DFT-r2SCAN run on monoclinic ordered Sr2CaSn0.5Ge0.5Te4 (C2/m) finished: Sr2CaSnTe4–Sr2CaGeTe4 mixing energy (P2/m endmembers as reference) = 2.087 meV/atom